bare m-HfO₂(001) surface, surface Hf atom (bonded to 6 O, and to Co of the adsorbate; 1.1 Å below the adsorbate-free surface's top heavy atom) beside intact adsorbed CoCp(CO)2, θ = 0.95 nm⁻² by HSE06 ΔSCF on r2SCAN+rVV10 geometries (remark: its lab check passed, but had no case like this; the surface is metastable, as it has a lower form; its calibration, in a metal, may not carry over; a bond of the surface opens; less sure, as electrons probably drifted into a level that the hole pulls down; less sure for a transition metal in a compound) → core-level Hf 4f7/2 binding energy (from the vacuum level of the adsorbate-free surface, calibrated to one measured line) 21.78 eV